formula; case; functional; remark; harmonic wavenumber [1/cm]
(101) surface of α-cristobalite SiO₂ with 4.9 Q³ silanols/nm²; "band of the O-C stretch of CH2 bonded to C and O (mixed with the rock of CH3 bonded to C; the 2nd highest in wavenumber of 3 such; one mode per cell) at the reacting site after the step O-H* + Hf(OEt)4 → O-Hf(OEt)3* + EtOH, 1.6 nm² cell"; DFT (PBEsol); "such values missed their lab check in r2SCAN+rVV10; the product may have lower forms"; 1112